First-principles data

Q: What does HSE06 give for Zn_Al in w-AlN (charge +1, spin 1, about Cs symmetry, nucleus: N with 3 Al at 1.91 Å and 1 Zn at 2.15 Å, with the most spin, mean of 2 alike)?
A: The isotropic ¹⁴N hyperfine coupling a is 7.37 MHz, the axial ¹⁴N hyperfine coupling b (A∥ = a + 2b) is 13.3 MHz, the quadrupole coupling eQVzz/h of ¹⁴N is 5.14 MHz, the field-gradient asymmetry η is 0.05, the net spin on the atom (in its Voronoi cell) is 0.569 electrons and the net s spin on the atom (in its PAW sphere) is 0.013 electrons.

Task: estimate the r2SCAN on HSE06 geometries result for the Si_N-Ge_Si complex in β-Si3N4 (charge +2, spin 1/2, on the N site with 3 Si at a mean 1.74 Å, about Cs symmetry, nucleus: N with 3 Si at 1.72 to 1.74 Å, 3.99 Å from the atom with the most spin, mean of 2 alike) (remark: in a test radical the isotropic part was over 25% off the all-electron value).
Answer: isotropic ¹⁴N hyperfine coupling a 2.00 MHz and axial ¹⁴N hyperfine coupling b (A∥ = a + 2b) 0.61 MHz

Q: What does DD-PBE0 on HSE06 geometries give for the N_C-Be_C complex in cubic C (#227) (charge 0, spin 1/2, about Cs symmetry, nucleus: N with 3 C at 1.50 to 1.51 Å and 1 Be at 1.62 Å, part of the defect, 2.75 Å from the atom with the most spin)?
A: The isotropic ¹⁴N hyperfine coupling a is -1.41 MHz, the axial ¹⁴N hyperfine coupling b (A∥ = a + 2b) is 0.36 MHz, the quadrupole coupling eQVzz/h of ¹⁴N is -5.07 MHz and the net spin on the atom (in its Voronoi cell) is 0.004 electrons.

Task: estimate the PBEsol on HSE06 geometries result for the Si_B-C_N complex in zincblende BN (charge +1, spin 1/2, about C3v symmetry, nucleus: N with 4 B at 1.56 Å, 4.24 Å from the atom with the most spin, mean of 3 alike) (remark: probably depends on the cell's size).
Answer: isotropic ¹⁴N hyperfine coupling a 0.39 MHz, axial ¹⁴N hyperfine coupling b (A∥ = a + 2b) 0.96 MHz, quadrupole coupling eQVzz/h of ¹⁴N 0.14 MHz and net spin on the atom (in its Voronoi cell) 0.015 electrons

Task: estimate the DD-PBE0 on HSE06 geometries result for the Zn_Ga-Cd_Ga complex in hexagonal GaN (charge -1, spin 1/2, about C1 symmetry, nucleus: N with 2 Ga at 1.91 to 1.92 Å, 1 Zn at 2.01 Å and 1 Cd at 2.22 Å, with the most spin).
Answer: isotropic ¹⁴N hyperfine coupling a 18.8 MHz, axial ¹⁴N hyperfine coupling b (A∥ = a + 2b) 26.6 MHz, quadrupole coupling eQVzz/h of ¹⁴N 3.91 MHz and net spin on the atom (in its Voronoi cell) 0.553 electrons

Task: estimate the HSE06 result for the N_O-N_O complex in tetragonal rutile SnO2 (charge -1, spin 1/2, about Cs symmetry, nucleus: N with 3 Sn at 2.10 to 2.11 Å, part of the defect and with the most spin).
Answer: isotropic ¹⁴N hyperfine coupling a 31.2 MHz, axial ¹⁴N hyperfine coupling b (A∥ = a + 2b) 40.7 MHz, quadrupole coupling eQVzz/h of ¹⁴N 4.09 MHz, field-gradient asymmetry η 0.09, net spin on the atom (in its Voronoi cell) 0.917 electrons and net s spin on the atom (in its PAW sphere) 0.022 electrons

Q: What does r2SCAN on HSE06 geometries give for the Ti_Si-N_C complex in 4H-SiC (4H polytype, charge 0, spin 1/2, on the hexagonal site of C and the quasi-cubic site of Si, about Cs symmetry, nucleus: N with 3 Si at 1.83 Å and 1 Ti at 2.11 Å, part of the defect, 2.11 Å from the atom with the most spin) (remark: in a test radical the isotropic part was over 25% off the all-electron value)?
A: The isotropic ¹⁴N hyperfine coupling a is 0.09 MHz and the axial ¹⁴N hyperfine coupling b (A∥ = a + 2b) is 0.82 MHz.

Q: What does PBEsol on HSE06 geometries give for N on O's site next to N on O's site in cubic Y2O3 (Ia-3) (charge +3, spin 1/2, about C1 symmetry, nucleus: N with 1 N at 1.18 Å and 3 Y at 2.42 to 2.78 Å, part of the defect, 1.18 Å from the atom with the most spin)?
A: The isotropic ¹⁴N hyperfine coupling a is 2.70 MHz, the axial ¹⁴N hyperfine coupling b (A∥ = a + 2b) is 21.0 MHz, the quadrupole coupling eQVzz/h of ¹⁴N is 4.60 MHz and the net spin on the atom (in its Voronoi cell) is 0.404 electrons.